Calculated properties

N_O point defect close to the interface of amorphous Al2O3 on amorphous InGaZnO4 (6.6 angstroms inside the InGaZnO4 (amorphous) from interface 2) was studied in HISS (remark: one site in one model; a metastable level in HSE06; includes a wider rearrangement of the stack; an unsure charge correction; its depth differs with its charge; the same calculation in HSE06 missed its lab check), where its trap energy ET − EV for the +2/+1 transition, with respect to the a-InGaZnO4 valence band equals 2.22 eV.
Within HISS, C replacing O, plus added H, near the interface of an amorphous HfO2 layer on amorphous InGaZnO4 (3.1 angstroms inside the InGaZnO4 (amorphous) from interface 1) (remark: one site in one model; one charge is only metastable; the glass itself may hold the carrier; the passivant doesn't stay bonded at the defect; includes a wider rearrangement of the stack; its depth differs with its charge; the same calculation in HSE06 missed its lab check) is found to have a trap energy ET − EV for the +3/-1 transition, with respect to the a-InGaZnO4 valence band of 3.86 eV.
Within r²SCAN, an O vacancy with 2 neighboring O replaced by 2 N, near the a-SiO2/a-InGaZnO4 interface (0.8 angstroms inside the InGaZnO4 (amorphous) from interface 1) (remark: one site in one model; a metastable level in HSE06; involves a charge at which two N have bonded as N2 or its anion; includes a wider rearrangement of the stack; an unsure charge correction; its depth differs with its charge; the same calculation in HSE06 missed its lab check) is found to have a trap energy ET − EV for the +2/+1 transition, with respect to the a-InGaZnO4 valence band of 0.00 eV.